crystal & space group & case & theory & result \\
\hline
Pb2S5 & C2 & temperature: 300, bands: hse06, carriers: holes, doping: 19 & phonons at Γ and the response to a field (r²SCAN+rVV10) & effective polar optical phonon energy ħω_po 17 meV \\
LiAlC & F$\bar{4}$3m, cubic & temperature: 300, carriers: electrons, doping: 19 & DFT (r2SCAN) & effective polar optical phonon energy ħω_po 92 meV; P-wave modulus M as provided to AMSET 337 GPa \\
Ba2HfTe4 & Pbam & temperature: 900, bands: hse06, carriers: electrons, doping: 19 & phonons at Γ and the response to a field (r²SCAN+rVV10) & effective polar optical phonon energy ħω_po 15 meV \\
TlRh5S8 & C2/m & temperature: 600, bands: hse06, carriers: holes, doping: 19 & phonons at Γ and the response to a field (r²SCAN) & effective polar optical phonon energy ħω_po 6 meV \\
CaSnTe$_2$ & P4/nmm, tetragonal & temperature: 300, bands: hse06, carriers: holes, doping: 19 & phonons at Γ and the response to a field (r²SCAN+rVV10) & effective polar optical phonon energy ħω_po 16 meV \\
CaSn4Te5 & I4/m & temperature: 600, bands: hse06, carriers: holes, doping: 19 & phonons at Γ and the response to a field (r²SCAN+rVV10) & effective polar optical phonon energy ħω_po 15 meV \\
Cd$_2$NiO$_4$ & P4$_1$22, tetragonal & temperature: 600, carriers: holes, doping: 19 & r²SCAN+U & effective polar optical phonon energy ħω_po 35 meV; P-wave modulus M as provided to AMSET 185 GPa \\
PbAl$_2$Te$_4$ & Pccn, orthorhombic & temperature: 600, bands: hse06, carriers: holes, doping: 19 & phonons at Γ and the response to a field (r²SCAN) & effective polar optical phonon energy ħω_po 9 meV \\
SnGeS$_2$ & Cmcm, orthorhombic & - & phonons at Γ and the response to a field (r²SCAN+rVV10) & effective polar optical phonon energy ħω_po 19 meV \\